When chalcopyrite CdGeP2 (I-42d) is calculated with derived from AMSET without the carriers' screening of phonons (r2SCAN's bands fitted to HSE06's, with spin-orbit coupling), and from the phonons' Boltzmann equation (r2SCAN+rVV10), the peak figure of merit with holes at 300 K for the calculated lattice is 0.0262.
When PdTeI2 (No. 2) (wavelength: 850, thickness: 800, diameter: 10, bias: 2.8, gap: HSE06, bands: hse06, hole mobility: 4.9) is calculated with AMSET (on HSE06's bands) (remark: with an input set by hand), the mobility of electrons in the photodiode is 48.9 cm²/(V s).
When V4AlSn (No. 65) is calculated with r²SCAN, the formation energy is -0.2 eV per atom.
When AgVTeO6 (No. 163) is calculated with r2SCAN+U, the shear modulus is 28 GPa and the Young's modulus is 75 GPa.
When TlGeF3 (P1) is calculated with r²SCAN, the formation energy is -2.1 eV per atom.
When the (111) surface of SrGa4O7 (C2/c) is calculated with r²SCAN, the surface energy is 1.1 J/m².
When CuPS (No. 62) is calculated with HSE06, the calculated least direct gap is 0.73 eV, the density is 3.98 g/cm³ and the energy above competing phases is 20 meV/atom.
When TiWB3 (No. 63) is calculated with r2SCAN, with independent particles, the film's extinction coefficient k at 248 nm is 2.18 and the film's refractive index n at 248 nm is 2.39.
We ran r²SCAN on Zr4FeN2 (No. 63) and found that its largest atomic moment is 1.82 μB, its magnetisation is 0.00 T, its size of the spin polarisation at Fermi level is 0.00 % and its lead of parallel spins over the best other order is -19 meV per magnetic atom.
When CuGe2As3 (No. 9) is calculated with r²SCAN, the volume is 22 Å³ per atom.
We ran r²SCAN on Pb2Sn2As3 (No. 166) and found that its root-mean-square Fermi velocity is 7.44 10⁵ m/s, its plasma frequency along a is 4.08 eV, its plasma frequency along b is 4.08 eV and its plasma frequency along c is 3.21 eV.
We ran r2SCANh on AgHg2BSe4 (I-4) and found that its calculated least direct gap is 0.62 eV, its density is 7.23 g/cm³ and its energy above competing phases is 41 meV/atom.
We ran r2SCAN+U on Mg30FeGeO32 (No. 123) and found that its bulk modulus is 165 GPa.
We ran Boltzmann equation in the hybrid HSE06 on Al4GeO8 (No. 12) (temperature: 300) and found that its mean lattice thermal conductivity at 300 K by the Boltzmann equation in HSE06 is 26.47 W/(m K), its lattice thermal conductivity in its worst direction at 300 K by the Boltzmann equation in HSE06 is 15.96 W/(m K), its ratio of the best direction's lattice thermal conductivity to the worst's at 300 K by the Boltzmann equation in HSE06 is 2.55, its mean width of the phonons, as a share of their frequency, in HSE06 at 300 K is 0.8 % and its share of the lattice thermal conductivity that is tunnelling between modes at 300 K by the Boltzmann equation in HSE06 is 1.85 %.
We ran r²SCAN on a (10-12)-oriented Ta4AlC3 MAX phase surface and found that its work function is 3.8 eV.
In experiments on Cr5B3 (I4/mcm), the work function is 2.72 eV (extrapolated to 0 K from linear high-temperature dependence). When a (102)-oriented Cr5B3 surface (No. 140) (ISPIN = 1) is calculated with r²SCAN, the work function is 4.7 eV.
When CuGa3As2Se2 (No. 115) is calculated with Boltzmann equation in r2SCAN, the share of the lattice thermal conductivity that is tunnelling between modes at 300 K by the Boltzmann equation in r2SCAN is 0.95 %, the ratio of the best direction's lattice thermal conductivity to the worst's at 300 K by the Boltzmann equation in r2SCAN is 1.69, the lattice thermal conductivity in its worst direction at 300 K by the Boltzmann equation in r2SCAN is 7.34 W/(m K), the mean width of the phonons, as a share of their frequency, at 300 K by the Boltzmann equation in r2SCAN is 1.24 % and the mean lattice thermal conductivity in r2SCAN at 300 K is 10.69 W/(m K).
When the (11-21) surface of Cu2HfGa (P63/mmc) is calculated with r²SCAN (remark: perhaps lowered by a distortion), the surface energy is 1.9 J/m².
We ran AMSET without the carriers' screening of phonons (r2SCAN's bands fitted to HSE06's, without spin-orbit coupling) on ordered CuGaTe0.5Se1.5 (No. 5) (temperature: 900, bands: hse06, carriers: holes, doping: 19) and found that its Seebeck coefficient with 10¹⁹ holes per cm³ at 900 K by AMSET is 520 μV/K.
We ran Boltzmann equation in r2SCAN on Ag2NiF6 (No. 14) (temperature: 300) (remark: without scattering by electrons or spins) and found that its mean lattice thermal conductivity in r2SCAN at 300 K is 1.94 W/(m K), its lattice thermal conductivity in its worst direction at 300 K by the Boltzmann equation in r2SCAN is 1.34 W/(m K) and its ratio of the best direction's lattice thermal conductivity to the worst's at 300 K by the Boltzmann equation in r2SCAN is 1.80.
We ran GGA-PBEsol on RuSi2 (No. 64) and found that its volume is 14 Å³ per atom.
When BaMg2Al2N4 (No. 8) is calculated with r2SCANh (remark: without LO-TO splitting), the highest zone-center phonon is 748 cm⁻¹.
When NaCa3RuO6 (No. 167) is calculated with r²SCAN, the free path beyond which half of the heat is carried at 300 K by the Boltzmann equation in r2SCAN is 23.4 nm and the share of the heat-carrying phonons' scattering that is by four-phonon collisions at 300 K by the Boltzmann equation in r2SCAN is 7.0 %.
Experiment gives Li (bcc, Im-3m) a work function of 2.9 eV (polycrystal, field emission). We ran r2SCAN+rVV10 on a (10-17)-oriented 9R Li surface and found that its work function is 3.0 eV.
When ScHf2Sb (No. 63) is calculated with r²SCAN, the bulk modulus is 94 GPa.
We ran r²SCAN on a (101)-oriented HfNiSi surface (No. 62) (ISPIN = 1) and found that its surface energy is 2.3 J/m².
We ran r²SCAN on Sc2GaAs (Cmcm) and found that its bulk modulus is 84 GPa.
When the (01-18) surface of Nb6MoRu (R-3m) is calculated with r2SCAN+rVV10, the surface energy is 2.8 J/m².
We ran r²SCAN on a (110)-oriented B2 CsBr surface and found that its surface energy is 0.2 J/m².
We ran r2SCAN, for the best-conducting or the mean polarisation on Sc2BiO (No. 129) (remark: above a zero of ε1 at 1.20 eV that is too damped to count) and found that its energy of the lowest plasmon for the best-conducting or the mean polarisation is 13.74 eV.
We ran Boltzmann equation in r2SCAN+rVV10 on BaB2S4 (No. 9) and found that its share of the lattice thermal conductivity that is tunnelling between modes at 300 K by the Boltzmann equation in r2SCAN is 8.00 %, its ratio of the best direction's lattice thermal conductivity to the worst's at 300 K by the Boltzmann equation in r2SCAN is 2.92, its lattice thermal conductivity in its worst direction at 300 K by the Boltzmann equation in r2SCAN is 0.95 W/(m K), its mean width of the phonons, as a share of their frequency, at 300 K by the Boltzmann equation in r2SCAN is 2.40 % and its mean lattice thermal conductivity in r2SCAN with dispersion forces at 300 K is 2 W/(m K).
When a (150)-oriented FeCoB3 surface (No. 63) is calculated with r²SCAN, the work function is 4.8 eV.